| Compound | Space group | Method | Result |
|---|---|---|---|
| Sr2Pd3AgSn4 | P-4m2 | DFT-r2SCAN | number of 4d electrons per palladium atom in filled states 9.4; centre of gravity of the occupied Pd 4d states with respect to the Fermi energy -3.23 eV; number of 4d electrons per silver atom in filled states 9.8; centre of gravity of the occupied Ag 4d states with respect to the Fermi energy -5.30 eV; number of 5s electrons per tin atom in filled states 1.5; centre of gravity of the occupied Sn 5s states with respect to the Fermi energy -7.47 eV |
| HfTi2Ir2In3 intermetallic | Amm2, #38 | DFT-r2SCAN | optical reflectivity R at 450 nm 54 %; optical reflectivity R at 550 nm 54 %; optical reflectivity R at 633 nm 59 %; optical reflectivity R at 650 nm 60 % |